Computed values

Mn2Pt5Zn (space group Pbam) | r2SCAN | states at Fermi level with spin-orbit coupling 0.39 per eV per atom | cohesive energy with spin-orbit coupling 4.78 eV/atom
Y2Co2O7 (space group R-3) | HSE06 | calculated band gap 1.97 eV